Crystal; Symmetry; Case; Functional; Remark; Result
the aqueous conversion of [Zn(C2H6O7P2)(H2O)4] (octahedral, singlet, ligand bound by 2 phosphoryl O, protonated at alcohol O and phosphoryl O ×2) to [Zn(C2H6O7P2)(H2O)4] (trigonal bipyramidal, singlet, ligand bound by 1 phosphoryl O, protonated at alcohol O and phosphoryl O ×2); -; ligand, in any protonation state: 1-hydroxyethane-1,1-diphosphonate; r2SCAN-D4/SMD//B3LYP-D4 with no outer waters; not checked against measurements; standard Gibbs energy change at 25 °C 5.9 kJ/mol
fluorinated β-Ga2O3(010), with 11.6 F per nm²; -; reaction Ga* + F* + Hhfac(g) → Ga(hfac)* + HF(g) at a top Ga atom (originally bonded to 3 F and 2 O), 1.37 nm² cell; r2SCAN+rVV10; "not checked against measurements; a state may be metastable; the surface is metastable, as it has a lower form"; reaction energy of the ligand's uptake -0.73 eV
near-interface O vacancy with 2 incorporated H atoms in an amorphous Al₂O₃/bixbyite In₂O₃(001) stack; -; 5.2 Å into the amorphous Al2O3 from interface 1; HSE06 hybrid DFT; "one site in one model; a nearby site is lower; a lower state of another sort isn't counted; a lower structure may be missing; the passivant doesn't stay bonded at the defect; includes a wider rearrangement of the stack; not checked against measurements"; passivation reaction energy (negative if exothermic) exchanging atoms with H2 molecules (Fermi level at mid-gap of bixbyite In2O3) -4.08 eV
aqueous reaction CH3C(O)OOH + H16Si10 (SMILES [SiH2]1[SiH]2[SiH2][SiH]3[SiH2][SiH]1[SiH2][SiH]([SiH2]2)[SiH2]3) → CH3COOH + H16OSi10 (SMILES O[Si]12[SiH2][SiH]3[SiH2][SiH]([SiH2][SiH]([SiH2]3)[SiH2]1)[SiH2]2); -; undissociated molecules at 1 mol/L in pure water, no explicit solvent; r2SCAN-D4/SMD//B3LYP-D4; checked against only a few measurements; Gibbs energy of reaction at 25 °C -385.6 kJ/mol
cubic Ta; Im3̄m, cubic; Cd_Ta at the (112) CTB, after sliding sideways from the ideal structure; PBEsol on r2SCAN geometries; not checked against measurements; segregation energy (on the site nearest the fault plane, negative if bound) -0.053 eV
Pt5Bi8I3; C2/m; r2SCAN structure, axes b < c < a; LAK + Boltzmann transport with a constant mean free path; "the same calculation in r2SCAN missed its lab check; without dispersion, so weakly bound layers or chains may lie too far apart; so anisotropic that a polycrystal's value can lie far from the mean"; ordinary weak-field Hall coefficient at 295 K (negative if electron-like) (averaged over directions) 23.2 ×10⁻¹⁰ m³/C
amorphous InGaZnO_x (In/Ga/Zn molar ratio 1/1/2); -; metal atom (of those within 4 Å) whose 1s level changes most at an O vacancy (charge +2); HSE06 ΔSCF on r2SCAN geometries; "not checked against measurements; a learned potential made the glass; some sites include a lasting rearrangement of the glass"; scatter (1σ) of the core-level Zn 2p binding-energy shift (over 9 sites where that is Zn) 0.17 eV
bare rutile-phase SnO₂(110) slab; -; ligand transfer O* + CCl4 → O-CCl3* + Cl*, which hands Cl to a top Sn atom (originally bonded to 5 O), 1.29 nm² cell; HSE06-D3(BJ)//r2SCAN+rVV10; "not checked against measurements; other bonds change too; sensitive to the slab's thickness"; reaction energy (from the separated reactants to the product) -3.66 eV